Simulation summary

optB88-vdW predicts that orthorhombic V9TiRe2 [Cmmm] (remark: doubtful: it includes the strain energy of another functional's geometry) has a mixing energy relative to V3Re and V3Ti in the P4/mmm structure of -6.068 meV per atom.